First-principles data

LAK on r²SCAN geometries gives an O atom (of a hydroxyl; neighbours Zn at 2.02 Å (which has 3 O), Zn at 2.14 Å (5 O), In at 2.37 Å (6 O); H at 0.966 Å; 0.97 Å from the defect) at interstitial H (charge -1; as a hydroxyl; nearest metals Zn at 2.5 Å, Ga at 2.7 Å, Zn at 2.7 Å, In at 2.8 Å and Zn at 2.8 Å) in InGaZnO4 (amorphous) (remark: such values missed their lab check; a learned potential made the glass; metals trap two of the electrons, and in HSE06 such forms are almost never as stable as charge +1; includes a lasting rearrangement of the glass) a nuclear quadrupole coupling constant C_Q of ¹⁷O of -7.19 MHz and an electric field gradient asymmetry parameter of 0.26.